Calculated properties

Formula & Symmetry & System & Functional & Cleaving energy [J m-2] \\
\hline
rhombohedral Bi2Te3 & R-3m & free-standing 2D crystal, layer count 3 & r2SCAN+D3(BJ) & 0.32 \\
MoSeTe3W & Pmn21 & free-standing 2D crystal, 1-layer-thick film & rVV10 & 0.46 \\
PtS2Se2V & C2/m & free-standing 2D crystal, layer count 2 & r2SCAN+D3(BJ) & 0.50 \\
F2OV & Imm2 & free-standing 2D crystal, layer count 2 & r2SCAN+D3(BJ) & 0.31 \\
Br2ClCr & C2/m & free-standing 2D crystal, layer count 2 & rev-vdW-DF2 & 0.22 \\
HfZr2TiS8 & P2 & sheet, 2 layers & r2SCAN+D3(BJ) & 0.37 \\
Hf3Se6SnTe2 & Cm & free-standing 2D crystal, 1-layer-thick film & r2SCAN+D3(BJ) & 0.31 \\
BrHSZr & R3m & free-standing 2D crystal, layer count 2 & r2SCAN+D3(BJ) & 0.49 \\